Calculated properties

Crystal, Space group, Functional, Lowest optical phonon at the zone centre (negative if imaginary) [cm⁻¹]
WAs, "I4_1md, No. 109", DFT (PBEsol), 100.8
Ag2Ni3P, R-3m, PET-OMat-S (machine-learned potential), 83.92